Calculated properties

| Crystal | Space group | Case | Theory | Remark | Result |
|---|---|---|---|---|---|
| Ba₅Al₅Si | P6̄m2 | La on the Ba site (5-fold site), 1/15 substitution | HSE06 | doubtful: it includes the strain energy of another functional's geometry | ΔE_sub -0.7 eV |
| Ge2Si3C5 | - | Pb substituting for Si (site 2 of 3) in a sheet, 1 in 12 | LDA | doubtful | vacuum work function 4.7 eV |
| TiNbZn₂ | P4/mmm | neutral H in an interstitial position, 32-atom supercell | r2SCAN | - | DOS within ~0.4 eV of EF 0.587 states/eV per atom |
| Ga₃NP₂ | Imm2 | - | HSEsol | - | calculated lowest direct bandgap 1.073 eV |
| HfZr₂(101̄0) slab | P6/mmm | film thickness 4.3 Å | rMS-RPBEl | - | vacuum work function 3.2 eV |
| LiBa₂CuP₂(112̄0) slab | P6̄m2 | film thickness 10.7 Å | r2SCAN+D3(BJ) | - | ionization potential (IP) 3.0 eV |
| MnCu₃Al₄ | P4/mmm | neutral Al-site vacancy (14-fold site), 32-atom cell, chemical potentials of the pure elements | PBEsol | - | E_f 1.8 eV |
| Ti₃Se₄(010) slab | C2/m | film thickness 6.9 Å | r2SCAN | - | DOS within ~0.2 eV of EF 0.812 states/eV per atom |